DFT results

Sr2TiPbO6 [R3] (on the lattice of Sr2ZrPbO6) was studied in DFT (PBEsol), where its hole effective mass mh* harmonically averaged over directions equals 2.258 m_0.
CH4N2Se [P21212] (P = 1 GPa) was studied in DFT-LDA (remark: doubtful), where its hole effective mass mh* harmonically averaged over directions equals 1.092 m_0.
Within HSE06+D3, WSBr4 [P-1] (remark: doubtful) is found to have a hole effective mass mh* harmonically averaged over directions of 3.417 m_0.
trirutile MgTa2O6 (-3% [110] uniaxial strain) was studied in DFT (PBEsol), where its hole effective mass mh* harmonically averaged over directions equals 1.837 m_0, its strain energy equals 12.05 meV atom⁻¹ and its uniaxial stress (tension positive) equals -11.51 GPa.
K2Zn2STeSe [Cm] was studied in DFT (PBEsol) (remark: doubtful), where its hole effective mass mh* harmonically averaged over directions equals 0.468 m_0.
Within TM, stibnite Sb2S3 [Pnma] (+0.75% shear strain between [001] and [010]) is found to have a hole effective mass mh* harmonically averaged over directions of 0.800 m_0.
Within HSE06+D3, C2F3N [Cmc21] (P = 3 GPa) (remark: doubtful) is found to have a hole effective mass mh* harmonically averaged over directions of 5.427 m_0.
Within AK13, tetragonal SrWO4 ([110] axis strained by +3%, remaining dimensions unchanged) (remark: doubtful) is found to have a hole effective mass mh* harmonically averaged over directions of 3.379 m_0.
Within r2SCAN+D3(BJ)-ATM, C18H14O2S2 [P-1] (at 1 GPa) is found to have a hole effective mass mh* harmonically averaged over directions of 1.442 m_0.
Within rVV10, C4Cl6Ge2O4Ru [P21/c] (at 3 GPa) (remark: doubtful) is found to have a hole effective mass mh* harmonically averaged over directions of 3.535 m_0.
CdSnZn2Te4 [Ama2] was studied in r2SCAN meta-GGA, where its hole effective mass mh* harmonically averaged over directions equals 0.409 m_0.
Li2CdSiS2Se2 [Cc] (-0.75% biaxial strain parallel to (001)) was studied in r2SCAN meta-GGA, where its hole effective mass mh* harmonically averaged over directions equals 0.926 m_0, its strain energy equals 0.749 meV atom⁻¹ and its mean in-plane stress σ∥ (positive = tensile) equals -0.649 GPa.
Within rev-vdW-DF2, C2BiO3 [C2/m] is found to have a hole effective mass mh* harmonically averaged over directions of 0.677 m_0.
C2H8AtN [C2/m] was studied in rVV10 (remark: doubtful), where its hole effective mass mh* harmonically averaged over directions equals 1.510 m_0.
Cd5Zn2Se2Te5 [R3m] was studied in r2SCAN meta-GGA, where its hole effective mass mh* harmonically averaged over directions equals 0.268 m_0.
Within r2SCAN meta-GGA, BaSiO3 [R-3m] (-1.5% biaxial strain in the (0001) plane) is found to have a hole effective mass mh* harmonically averaged over directions of 2.052 m_0 and a mean in-plane stress σ∥ (positive = tensile) of -5.958 GPa.